r²SCAN on HSE06 geometries run on α-quartz SiO2, vacancy–Li defect pair (V_Si–Li_i), charge -2, spin 1/2, about C1 symmetry, nucleus: O with 2 Si at 1.61 to 1.64 Å, 2.62 Å from the atom with the most spin (remark: HSE06, which gave the structure, may spread the hole too far; in a test radical the isotropic part was over 25% off the all-electron value) finished: isotropic ¹⁷O hyperfine coupling a = -14.0 MHz, axial ¹⁷O hyperfine coupling b (A∥ = a + 2b) = -2.81 MHz
PBEsol on HSE06 geometries run on monoclinic HfO2, N–N defect pair (NO–NO), charge +3, spin 1/2, on the O site with 3 Hf at a mean 2.08 Å and the O site with 3 Hf at a mean 2.08 Å, about C1 symmetry, nucleus: O with 4 Hf at 2.03 to 2.32 Å, 3.59 Å from the atom with the most spin finished: isotropic ¹⁷O hyperfine coupling a = -3.12 MHz, axial ¹⁷O hyperfine coupling b (A∥ = a + 2b) = -2.01 MHz, quadrupole coupling eQVzz/h of ¹⁷O = 0.81 MHz, net spin on the atom (in its Voronoi cell) = 0.014 electrons